Calculated properties

r2SCAN meta-GGA run on monoclinic Hf₆CN₃ (#6) finished: energy of formation = -1.52 eV per atom
DFT (PBEsol) run on NiCoAl5 (R3m) finished: density = 4.339 g/cm³, mean distance to the nearest neighbour = 2.533 Å, lattice constant a = 2.756 Å, lattice constant c = 44.06 Å, mean distance from the Co site to its 12 nearest neighbours = 2.600 Å
DFT (PBEsol) run on orthorhombic Y₂Sc₃N₅ (#71) (remark: without LO-TO splitting) finished: top optical phonon = 622 cm⁻¹
DFT (PBEsol) run on cubic RuAl₂Co (#225), under 15 GPa pressure finished: lattice constant a = 5.689 Å, density = 7.717 g/cm³, mean distance to the nearest neighbour = 2.464 Å, shortest distance from Al to its first shell of neighbours = 2.464 Å, longest distance from Al to its first shell of neighbours = 2.464 Å, change in volume = -6.207 %
r2SCAN meta-GGA run on C15 Be₂Ti, under 9 GPa pressure finished: volume = 10.4 Å³ per atom
HSE03 run on ZnS (P63/mmc), on the lattice of NiS finished: calculated smallest direct gap = 3.712 eV [experiment: unstrained ZnS (sphalerite, F-43m): band gap = 3.6 eV (at Γ)]
optB88-vdW run on SnCdTe2 (R3m), +1.5% shear strain between [1-100] and [11-20] finished: calculated band gap = 0.44 eV
EAM (force field) run on tetragonal Fe₂CoNi (#123) (remark: without LO-TO splitting) finished: top optical phonon = 278 cm⁻¹
MACE-MPA-0 (machine-learned potential) run on rhombohedral La₂Au₄AgAl (#166) (remark: without LO-TO splitting) finished: top optical phonon = 227 cm⁻¹
rVV10 run on hexagonal LaRu₃Si₂ (#191), same cell size and shape as ThRu₃Si₂ finished: calculated band gap = 0.00 eV [experiment: unstrained LaRu3Si2 (phase not stated): band gap = 0 eV (a metal, no gap)]
PET-OMat-S (machine-learned potential) run on γ′-Fe₄C (#221) finished: volume = 10.6 Å³ per atom
SevenNet-0 (machine-learned potential) run on hexagonal Mo₂NbN₃ (#174) finished: volume = 11.2 Å³ per atom